crystal	symmetry	system	method	remark	result
OsAl	Pm-3m	W_Os	DFT (r2SCAN)	not checked against measurements; may not be converged with the cell's size	solution energy (against bulk W and bulk Os) 1.18 eV
H loss from Si3H8* to give SiH3SiH2SiH2* and H* on the Si-terminated (210) facet of HfSi (axis convention b < c < a)	-	-	harmonic transition-state theory on optB88-vdW//rev-vdW-DF2	the same calculation in rev-vdW-DF2 missed its lab check on barriers; an adsorbate has partly split	log10 of the forward rate constant in s⁻¹ (200 °C) 10.8; log10 of the forward rate constant in s⁻¹ (300 °C) 11.3; log10 of the forward rate constant in s⁻¹ (400 °C) 11.6; log10 of the backward rate constant in s⁻¹ (300 °C, per site at unit coverages) 9.1
bare Rh(111) slab	-	C atom (in C5H5Co; bonded to H, 2 C and Co; one of 5 alike) of the adsorbed product of the step Co(C5H5)(CO)* → Co(C5H5)* + CO* (earlier: CoCp(CO)2 dissociates at its bond to CO), surface coverage 1.01 nm⁻²	r2SCAN on r2SCAN+rVV10 geometries	may be in another magnetic state; the product may have lower forms	Bader charge of C (ground state) -0.10 e; Bader charge of C (with the core hole, counting its charge) -1.24 e; adsorbate's gain of Bader electrons with the core hole (which overstates the charge transfer) 0.82; range of the initial-state C 1s shifts over the like atoms (highest less lowest) 0.09 eV
a-In2O3	-	In atom (bonded to 6 O at 2.12 to 2.31 Å) (the lower in coupling of 2 such), sample 6, generated by quenching, no defect introduced	r2SCAN with semicore states	such values missed their lab check, which had only other elements; a learned potential made the glass	quadrupole coupling C_Q of ¹¹⁵In -180 MHz
corundum-type Ga2O3	-	Mg_Ga, direction-averaged, q = +1, n_def = 1e20 cm⁻³, carrier-phonon scattering not included	HSE06 (partly with r2SCAN force constants) + T-matrix and Boltzmann transport	the same calculation in r2SCAN missed its lab check on dopants that give free carriers; the defect's scattering is probably a little low	lattice thermal conductivity at 300 K (free paths limited by boundaries to 20 nm) 5.09 W/(m K); lattice thermal conductivity at 300 K (free paths limited by boundaries to 100 nm) 7.47 W/(m K); lattice thermal conductivity at 300 K (free paths limited by boundaries to 1000 nm) 10.6 W/(m K)
bare Mo(110) slab	-	F atom (bonded to Si) of intact adsorbed SiF2, surface coverage 0.89 nm⁻²	RPBE ΔSCF on r2SCAN+rVV10 geometries	not checked against measurements	core-level F 1s binding-energy shift (relative to F bonded to Si in gaseous SiF2, after adding the adsorbate-free surface's work function) -3.24 eV
alpha-Al2O3	R-3c	F_O, charge state -1, F relaxed off-center, resembling an interstitial–vacancy pair	HSE06 (partly with r2SCAN force constants) + T-matrix	not checked against measurements; the defect's scattering is probably a little low; a charged defect's resonance can depend on the cell's size	lowest resonant phonon-scattering frequency (sharp or broad, from the scattering phase shifts) 3.0 THz
bare W(110) slab	-	C atom (in C5H5; bonded to H and 2 C, and to W of the surface; C-C 1.47 to 1.49 Å, C-surface W 2.13 Å; one of 2 alike) of the adsorbed product of the step CoCp2 → Co(C5H5)* + C5H5*, surface coverage 0.88 nm⁻²	r2SCAN on r2SCAN+rVV10 geometries	the product may have lower forms	Bader charge of C (ground state) -0.25 e; Bader charge of C (with the core hole, counting its charge) -1.20 e; adsorbate's gain of Bader electrons with the core hole (which overstates the charge transfer) 0.89; range of the initial-state C 1s shifts over the like atoms (highest less lowest) 0.06 eV
α-cristobalite SiO2(101) slab with a surface concentration of 4.9 F atoms per nm²	-	ligand transfer F* + BI3 → I* + BFI2, which hands I to a top Si atom (originally bonded to 3 O and 1 F), in-plane supercell area: 1.63 nm2	HSE06-D3(BJ)//r2SCAN+rVV10	r2SCAN+rVV10 missed its lab check on barriers	activation barrier (from the adsorbed state) 1.44 eV; transition-state energy (relative to the separated reactants) 0.90 eV; reverse barrier (from the adsorbed products) 1.50 eV; overall barrier (largest rise from any state to a later one, desorption included) 1.44 eV
InGaZnO4	P2/m	Li_Zn–Li_Zn complex, Ga and Zn ordered in rows, charge -1, spin 1/2, about Cs symmetry, nucleus: Zn with 4 O at 1.96 to 2.03 Å, 4.11 Å from the atom with the most spin, mean of 2 alike	DD-PBE0 on HSE06 geometries	-	quadrupole coupling eQVzz/h of ⁶⁷Zn -7.66 MHz; net spin on the atom (in its Voronoi cell) 0.001 electrons
amorphous oxide with a metal composition of In:Ga:Zn = 1:1:2	-	O atom (neighbours Zn at 1.88 Å (which has 3 O), Zn at 1.99 Å (4 O), In at 2.25 Å (6 O), In at 2.53 Å (5 O); 2.4 Å from the defect) at an O vacancy (charge +2; the missing O was bonded to 1 Ga and 3 Zn; nearest metals Zn at 2.1 Å, Zn at 2.3 Å, Ga at 2.9 Å, Zn at 2.9 Å and Zn at 3.4 Å)	r2SCAN with a full core hole	such values missed their lab check; a learned potential made the glass	shift of the onset of the O K-edge absorption (relative to the same atom without the defect) -0.06 eV; shift of the centroid of the O K-edge absorption (relative to the same atom without the defect) -0.17 eV
Cl-terminated Si(111) (initially one Cl per surface Si) with 0.9 Cl atoms per nm² replaced by F	-	recoil ejection of F from the surface, PKA: F with 1 F–Si bond to the surface, depth from topmost atom: 0.46 Å, direction: outward normal, cell: 1.15 nm², temperature: 0 K	r2SCAN molecular dynamics	this method missed its lab check on differences between elements' cohesive energies	threshold recoil energy 6.61 eV; ratio of the threshold recoil energy to the frozen-atom removal energy 1.15
amorphous oxide with a metal composition of In:Ga:Zn = 2:3:1	-	In atom (bonded to 5 O; 3.73 Å from the defect) at an O vacancy holding one H (charge +1; as H on metal; the missing O was bonded to 2 In, 1 Ga and 1 Zn; nearest metals Ga at 2.1 Å, In at 2.2 Å, Zn at 2.3 Å, In at 2.9 Å and Ga at 3.5 Å)	DFT (r2SCAN)	not checked against measurements; a learned potential made the glass; without the cell's charged background, about 0.2 eV higher per unit of positive charge; with the core hole its sign may differ	initial-state In 1s binding-energy shift (relative to its element's mean in the defect-free film) -0.04 eV; initial-state In 1s binding-energy shift (relative to the same atom without the defect) 0.04 eV
Cu diffusion along the Rh(111)/O-terminated α-quartz SiO2(0001) coincidence interface	-	periodic interface cell with 13:4 surface cells, 13.9° between the lattices, SiO2 strain -1.5% × -1.5%	DFT-PBEsol	the same calculation in r2SCAN missed its lab check; an idealized interface	energy of the substitutional Cu above the most stable state of Cu there 0.00 eV; energy of the pair of substitutional Cu and a vacancy on Rh sites above the most stable state of Cu there 0.08 eV; energy of the Cu interstitial or interstitialcy above the most stable state of Cu there 0.49 eV
a single S adatom on monolayer 1T-SnS2	-	-	transition-state theory on r2SCAN+rVV10	this method missed its lab check on barriers; the prefactor is assumed, and may be tenfold off	rate per path of hopping in the easiest direction (25 °C) 0.92 s⁻¹; rate per path of hopping in the easiest direction (100 °C) 440 s⁻¹; rate per path of hopping in the easiest direction (250 °C) 530000 s⁻¹; rate per path of hopping in the easiest direction (400 °C) 2.9e+07 s⁻¹
HfZrO4	Pc	C on O's site next to Ta on Hf's site, polar orthorhombic phase, Hf and Zr in alternate (001) planes, charge +3, on the O site with 2 Hf at 2.04 to 2.13 Å and 1 Zr at 2.17 Å, atom: C with 2 O at 1.49 to 1.51 Å, 1 Ta at 2.04 Å and 1 Hf at 2.29 Å, part of the defect	HSE06 ΔSCF on r2SCAN geometries	such values missed their lab check	core-level C 1s binding-energy shift (relative to C on O's site at charge -2) 6.12 eV
trigonal YOF	-	Pd_Y	hybrid DFT (HSE06)	-	emission width at 300 K (hole capture at charge -2) 0.81 eV
amorphous In-Zn-O with In:Zn = 2:1	-	O atom (of a hydroxyl; neighbours Zn at 2.02 Å (which has 4 O), Zn at 2.13 Å (5 O), In at 2.24 Å (6 O); H at 0.982 Å; 0.98 Å from the defect) at interstitial H (charge +1; as a hydroxyl; nearest metals Zn at 2.3 Å, In at 2.6 Å, In at 2.6 Å, Zn at 2.6 Å and In at 2.9 Å)	LAK with a full core hole on r2SCAN geometries	such values missed their lab check; a learned potential made the glass	shift of the onset of the O K-edge absorption (relative to the same atom without the defect) 2.45 eV; shift of the centroid of the O K-edge absorption (relative to the same atom without the defect) 0.96 eV
exit-channel complex of the gas-phase RhCl3 + SiH2Cl2 → Rh(SiHCl2)Cl2 + HCl silylation	-	in the singlet electronic state	ωB97M-V//ωB97X-D3(BJ)	not checked against measurements; a ground state's spin is unsure	enthalpy at 298 K relative to the separated reactants -170.3 kJ/mol
rhombohedral BaTiO3	-	Er_Ti, each chemical potential set to the energy per atom of the pure element	r2SCAN with HSE06 band edges	the guest's 4f shell is frozen; not checked against measurements	formation energy with Fermi level in mid gap 0.86 eV; most stable charge with Fermi level in mid gap -1 e
Si2N2O	Cmc21	Mn_Si, charge +1, spin 1, about C1 symmetry, nucleus: Mn with 1 O at 1.68 Å and 3 N at 1.75 to 1.76 Å, part of the defect and with the most spin	hybrid DFT (HSE06)	not checked against measurements	quadrupole coupling eQVzz/h of ⁵⁵Mn 16.5 MHz; field-gradient asymmetry η 0.40
the aqueous cleavage of the Si-C bond of Si(OSiH3)2(OH)-CH3 (a cluster model of a low-k organosilicate) by F⁻ with NH4⁺	-	3 further explicit waters, etchant at 1 mol/L, its parts already together, direct path with no adduct	ωB97M-V/C-PCM//B3LYP-D4	this method missed its lab check	Gibbs energy barrier at 25 °C (largest rise from the reactants or any minimum reached first) 181.5 kJ/mol; log10 of the Eyring rate per bond in s⁻¹ (25 °C, 1 mol/L of preassociated etchant) -19.0
heavily doped AlP (F-43m) with 3.12% substitution of P by C ([C] = 7.6×10²⁰ cm⁻³)	-	neutral dopants arranged periodically, fixed undoped r2SCAN cell, without spin-orbit interaction	TASK on r2SCAN geometries	not checked against measurements	Fermi level below the valence band edge 0.123 eV; Fermi level below the conduction band edge 2.601 eV
amorphous Ga-Zn-O with Ga:Zn = 2:1	-	Ga atom (bonded to 4 O at 1.84 to 1.95 Å), sample 8, generated by quenching, no defect introduced	LAK on r2SCAN geometries	such values missed their lab check; a learned potential made the glass	quadrupole coupling C_Q of ⁷¹Ga 15.8 MHz